Calculated properties

- NaCaAs (P4/nmm): r2SCAN+rVV10 net magnetization 0.00 μB per atom
- GaAlO<sub>3</sub> (R32): r2SCAN meta-GGA net magnetization 0.00 μB per atom
- AcAs<sub>5</sub> (P2<sub>1</sub>/m): r2SCAN meta-GGA net magnetization 0.00 μB per atom
- Th<sub>3</sub>AsTe<sub>3</sub> (P2<sub>1</sub>/m), (001) face: r2SCAN meta-GGA (remark: on (001), next to Th) activation barrier E<sub>a</sub> for H<sub>2</sub>(ads) dissociation calculated with the r2SCAN functional 1.25 eV, H<sub>2</sub> dissociation barrier starting from the gas-phase molecule at the r2SCAN level 1.07 eV, r2SCAN energy of H<sub>2</sub> fragments coadsorbed on neighboring sites 0.36 eV, r2SCAN TS energy for H<sub>2</sub> dissociation relative to the gas-phase molecule and clean surface 1.07 eV
- Ba2Cu2Cd2S5 (C2/m): r2SCAN meta-GGA r2SCAN high-frequency relative permittivity 6.88
- Sc<sub>3</sub>RhO<sub>6</sub> (R-3): G0W0@r2SCAN calculated E<sub>g</sub>,dir − E<sub>g</sub> (G0W0, no excitonic effects) 0.00 eV
- Dy2InTe (P4/mmm): r2SCAN meta-GGA (remark: 4f moments left out) net magnetization 0.00 μB per atom
- Ge<sub>4</sub>SiSe<sub>6</sub> (Cc), point defect Ga<sub>Si</sub>: the study of a defect (r2SCAN+rVV10, against HSE06's band edges) ΔE<sub>f</sub> of the defect at midgap under optimal growth conditions for its formation -0.30 eV
- Hf4GaN2 (P63/mmc): r2SCAN meta-GGA volume per atom 15.4 Å^3/atom
- BeCdGe<sub>2</sub>As<sub>4</sub> (I-4), (100) face: r2SCAN meta-GGA (remark: on (100), next to As and Be) H<sub>2</sub> dissociation barrier starting from the gas-phase molecule at the r2SCAN level 0.882 eV, r2SCAN energy of H<sub>2</sub> fragments coadsorbed on neighboring sites 0.52 eV, r2SCAN TS energy for H<sub>2</sub> dissociation relative to the gas-phase molecule and clean surface 0.88 eV
- Ba<sub>2</sub>MgBr<sub>6</sub> (P2<sub>1</sub>/c), (10-2) face: r2SCAN+rVV10 ΔE<sub>ads</sub>(CO) with the XC functional of this run -0.392 eV, bond length of adsorbed CO 1.122 Å
- NbSe<sub>4</sub> (P4/mcc): r2SCAN+rVV10 surface energy for the energetically favored orientation and termination 0.22 J/m2
- Zn<sub>8</sub>SbO<sub>5</sub>(BO<sub>3</sub>)<sub>2</sub>(OH)<sub>3</sub> (P1), without spin polarization: r2SCANh calculated VBM–CBM gap 4.00 eV
- VSbO<sub>4</sub> (I4<sub>1</sub>md): r2SCAN meta-GGA ΔH<sub>f</sub> -2.08 eV/atom
- C15 HfFe2 (Fd-3m): r2SCAN meta-GGA mean energy for a set of vacant lattice sites 3.19 eV
- Mn<sub>3</sub>FeAl<sub>4</sub> (P4/mmm): r2SCAN meta-GGA calculated VBM–CBM gap 0.00 eV
- TiTa<sub>6</sub>W<sub>5</sub> (Immm): r2SCAN+rVV10 G 88 GPa, modulus of elasticity in tension 236 GPa
- Ta3Ir4Al (P4/mmm): r2SCAN meta-GGA elongation of the Wulff shape 1, ECS flatness 1.1, Wulff area fraction of the main facet family 40 %, average surface energy γ<sub>avg</sub> of the Wulff particle 2.645 J/m2, 5 nm particle formation energy -0.453 eV/atom, particle sphericity from the Wulff construction 0.95
- Co7Ga3 (C2/m), interstitial N: r2SCAN meta-GGA binding energy of a single interstitial N atom -0.90 eV, lattice volume expansion due to a single nitrogen interstitial 7.0 Å³, total magnetic moment of the cell with one extra N atom relative to the pristine cell -1.09 μB
- Zn<sub>16</sub>Se<sub>15</sub>I (Cm): r2SCANh ΔH<sub>f</sub> -0.81 eV/atom
- TaRuSi (Ima2): r2SCAN+rVV10 volume per atom 14.4 Å^3/atom
- Nb3Ga2 (P4/mbm): r2SCAN meta-GGA bulk elastic modulus 179 GPa
- calcium ferrite-type SrIn<sub>2</sub>O<sub>4</sub>: HSE06 hybrid DFT calculated minimum direct band gap 3.59 eV [experimental value: band gap = 3.6 eV (tunnel structure)]
- Ag<sub>2</sub>InGaTe<sub>2</sub>Se<sub>2</sub> (C2), neutral point defect V<sub>Ag</sub>: r2SCAN meta-GGA change in net spin moment caused by a single vacancy 0.00 μB
- Pr3SeS2 (P-3m1): r2SCAN+rVV10 ΔH<sub>f</sub> -2.27 eV/atom
- HfTaB<sub>2</sub> (Amm2), (001) face: the study of adsorption in BEEF-vdW (on RPBE's structures) BEEF-vdW ensemble spread of the H* binding energy 0.09 eV
- cubic BAs (F-43m), (210) surface: r2SCAN meta-GGA (remark: may be polar) γ<sub>surf</sub> 1.83 J/m2
- ZrNbO<sub>4</sub>F (Cc), (110) face: r2SCAN meta-GGA γ<sub>surf</sub> 0.93 J/m2
- LuAl7Te16O44 (P1): r2SCANh ΔH<sub>f</sub> -1.73 eV/atom
- CaPb<sub>31</sub>Se<sub>32</sub> (Pm-3m): r2SCAN+rVV10 crystal density 8.08 g/cm^3, E<sub>compound</sub> − E<sub>competing</sub> phases 2 meV/atom, energy of cohesion 3.61 eV/atom
- ScZr2N3 (Immm): GGA-PBEsol net magnetization 0.00 μB per atom
- ZrNb3C4 (R-3m), (01-18) surface: RPBE adsorption energy of intact H<sub>2</sub>O (RPBE) -0.37 eV